α-cristobalite SiO2(101) with 4.9 single silanols per nm², surface O atom (bonded to Si, and to Al of the adsorbate; 0.3 Å below the adsorbate-free surface's top heavy atom) beside the adsorbed product of the step O-AlMe2* + H2O → O-AlMe(OH)* + CH4 (earlier: AlMe3 monomer binds at O-H and loses Me as CH4), coverage 0.61 per nm² / r²SCAN+rVV10 (remark: the product may have lower forms) / O–Si bond length 1.59 Å / d(O–Al_ads) 1.73 Å